Computed values

When monoclinic K₂IrO₄ (C2/m, No. 12) is calculated with r²SCAN, the D(E) averaged from about 0.4 eV below to about 0.4 eV above E_F is 0.357 states/eV per atom and the degree of spin polarisation around E_F is 72.33 %.
We ran GGA-PBEsol on rhombohedral Zr₃Mo₃N₄ (R32, No. 155) and found that its D(E) averaged from about 0.4 eV below to about 0.4 eV above E_F is 0.499 states/eV per atom.
We ran r2SCAN+rVV10 on Ba2Zn4Ga3Ge (C222) and found that its D(E) averaged from about 0.4 eV below to about 0.4 eV above E_F is 0.416 states/eV per atom.
When a sodium dopant on a calcium site (Na_Ca) in tetragonal Ca₂PtZn₃Ga₄ (P4̄m2, No. 115) (1 of 8 replaced) is calculated with HSE, the D(E) averaged from about 0.4 eV below to about 0.4 eV above E_F is 0.330 states/eV per atom.